Calculations on a (11-23)-oriented Zr3N surface [R-3c, rhombohedral] with RPBE yield an adsorption energy of H by RPBE of -1.258 eV.

With RPBE, we obtain for a (010)-oriented YZr3Ir2 surface [Pmc21, orthorhombic] an adsorption energy of H by RPBE of -0.78 eV.

Calculations on a (100)-oriented NaAlSe2 surface [I4/mcm, tetragonal] with RPBE (remark: relaxed again to a volume 8% larger than its try's) yield an adsorption energy of H by RPBE of 1.70 eV.

With RPBE, we obtain for a (010)-oriented YMgNi surface [Cmcm, orthorhombic] an adsorption energy of H by RPBE of -0.66 eV, an adsorption energy of CH3 by RPBE of 0.44 eV and an adsorption energy of H less that of CH3 by RPBE of -1.10 eV.

With RPBE, we obtain for the (110) surface of ZrPd4Au4 [I4/mmm] an adsorption energy of H by RPBE of 0.07 eV, an adsorption energy of S by RPBE of -0.47 eV and an adsorption energy of H less that of S by RPBE of 0.54 eV.

With RPBE, we obtain for a (001)-oriented Sc4PtGe3 surface [Pmm2, orthorhombic] (slab: large) an adsorption energy of H by RPBE of -0.12 eV, an adsorption energy of NH2 by RPBE of -0.74 eV and an adsorption energy of H less that of NH2 by RPBE of 0.62 eV.

Calculations on a (112)-oriented alpha-WB surface with RPBE yield an adsorption energy of H by RPBE of -0.08 eV, an adsorption energy of OH by RPBE of -0.289 eV and an adsorption energy of H less that of OH by RPBE of 0.20 eV.

With RPBE, we obtain for a (301)-oriented PuPd8 surface [I4/mmm, tetragonal] an adsorption energy of H by RPBE of -0.45 eV.

Calculations on a (301)-oriented Mg8Tl surface [I4/mmm, tetragonal] with RPBE yield an adsorption energy of H by RPBE of -0.08 eV.

Calculations on a (10-12)-oriented CePdAs surface [P63/mmc, hexagonal] with RPBE yield an adsorption energy of H by RPBE of -0.63 eV, an adsorption energy of O by RPBE of -2.12 eV and an adsorption energy of H less that of O by RPBE of 1.48 eV.

Calculations on a (110)-oriented Rb2NiO2 surface [I4/mmm, tetragonal] (slab: large) with RPBE (remark: relaxed again to an a axis 6% longer than its try's) yield an adsorption energy of H by RPBE of -0.19 eV.

With RPBE, we obtain for a (111)-oriented PdGaSn surface [F-43m, cubic] (remark: relaxed again to a volume 8% larger than its try's) an adsorption energy of H by RPBE of 0.18 eV, an adsorption energy of OH by RPBE of 0.03 eV and an adsorption energy of H less that of OH by RPBE of 0.14 eV.

Calculations on a (100)-oriented B20 MnSi surface (slab: large) with RPBE yield an adsorption energy of H by RPBE of -0.11 eV, an adsorption energy of S by RPBE of -1.30 eV and an adsorption energy of H less that of S by RPBE of 1.19 eV.

With RPBE, we obtain for a (111)-oriented TbNiB4 surface [I4/mmm, tetragonal] an adsorption energy of H by RPBE of -0.67 eV.

Calculations on a (001)-oriented ordered Mg0.25Hg0.75S surface [I-42m, tetragonal] with RPBE yield an adsorption energy of H by RPBE of 0.93 eV.

With RPBE, we obtain for a (110)-oriented Li2Pt3B surface [P4332, cubic] an adsorption energy of H by RPBE of -0.58 eV, an adsorption energy of S by RPBE of -1.663 eV and an adsorption energy of H less that of S by RPBE of 1.08 eV.

With RPBE, we obtain for a (10-14)-oriented CaMgS2 surface [R-3m, rhombohedral] an adsorption energy of H by RPBE of 1.93 eV.

With RPBE, we obtain for a (110)-oriented Ti4Fe surface [I4/m, tetragonal] an adsorption energy of H by RPBE of -1.00 eV, an adsorption energy of OH by RPBE of -2.21 eV and an adsorption energy of H less that of OH by RPBE of 1.21 eV.

With RPBE, we obtain for the (0001) surface of ScFeCo2 [R-3m] an adsorption energy of H by RPBE of -0.55 eV, an adsorption energy of S by RPBE of -2.79 eV and an adsorption energy of H less that of S by RPBE of 2.25 eV.

Calculations on a (101)-oriented TiCoSi surface [Pnma, orthorhombic] with RPBE yield an adsorption energy of H by RPBE of -0.87 eV.

With RPBE, we obtain for a (010)-oriented BaMg5Ga3 surface [Cmcm, orthorhombic] an adsorption energy of H by RPBE of 0.00 eV, an adsorption energy of O by RPBE of -0.84 eV and an adsorption energy of H less that of O by RPBE of 0.84 eV.

With RPBE, we obtain for a (210)-oriented WFeB surface [Pnma, orthorhombic] an adsorption energy of H by RPBE of -0.684 eV.

With RPBE, we obtain for a (0001)-oriented In3BiTe surface [P3m1, trigonal] (remark: relaxed again to a volume 12% larger than its try's) an adsorption energy of H by RPBE of 0.70 eV.

Calculations on PrMg8Zn4 [I4/mmm, tetragonal] with RPBE yield an adsorption energy of H by RPBE of -0.46 eV.

With RPBE, we obtain for a (112)-oriented Pt5SnSi surface [P4/mmm, tetragonal] an adsorption energy of H by RPBE of -0.60 eV, an adsorption energy of OH by RPBE of -0.21 eV and an adsorption energy of H less that of OH by RPBE of -0.40 eV.

With RPBE, we obtain for the (103) surface of CaCu2Ge2 [I4/mmm] an adsorption energy of H by RPBE of 0.07 eV, an adsorption energy of CH3 by RPBE of 0.82 eV and an adsorption energy of H less that of CH3 by RPBE of -0.75 eV.

With RPBE, we obtain for a (100)-oriented HoCu2Ge2 surface [I4/mmm, tetragonal] (slab: large) an adsorption energy of H by RPBE of -0.599 eV.

Calculations on a (100)-oriented antiperovskite Ti3InN surface with RPBE yield an adsorption energy of H by RPBE of -0.50 eV, an adsorption energy of OH by RPBE of -1.485 eV and an adsorption energy of H less that of OH by RPBE of 0.98 eV.

Calculations on a (001)-oriented Ti2Mn4Al3 surface [I4/mmm, tetragonal] (slab: large) with RPBE yield an adsorption energy of H by RPBE of -0.116 eV.

Calculations on the (021) surface of Ca2Pd4Ga3 [Cmce] with RPBE yield an adsorption energy of H by RPBE of -0.27 eV, an adsorption energy of S by RPBE of -1.531 eV and an adsorption energy of H less that of S by RPBE of 1.26 eV.

Calculations on a (001)-oriented Ga3AsTe3 surface [Cm, monoclinic] with RPBE (remark: relaxed again to a volume 10% larger than its try's) yield an adsorption energy of H by RPBE of 0.03 eV.

Calculations on a (11-20)-oriented Ni2ZrGe surface [P63/mmc, hexagonal] (slab: large) with RPBE yield an adsorption energy of H by RPBE of -0.715 eV.